Calculated properties

the gas-phase reaction Ru(dmpd)2 + Si(NH2)4 → Ru(NHSi(NH2)3)(dmpd) + Hdmpd (second reactant: a molecular model of an amino group; surface modeled: silicon nitride; Hdmpd: 2,4-dimethyl-1,3-pentadiene, dmpd: 2,4-dimethylpentadienyl) was studied in ωB97X-D3(BJ), where its internuclear separation of the reacting Ru–C bond in the first reactant equals 2.15 angstrom, its Ru-C Mayer BO (reacting bond, reactant 1) equals 2.79, its Hirshfeld stockholder charge of the first reactant's ruthenium atom equals 0.38 e, its H–N bond length (reacting bond, second reactant) equals 1.01 angstrom and its MBO(H–N) for the reacting bond in the second reactant equals 0.95.